{"compound": "LaLuO3", "space_group": "Pnma", "method": "PBE", "longest Lu bond length in the first coordination shell [Å]": 2.234}
{"compound": "LuAlO3", "space_group": "R3c", "method": "PBEsol", "remark": "doubtful", "longest Lu bond length in the first coordination shell [Å]": 2.396}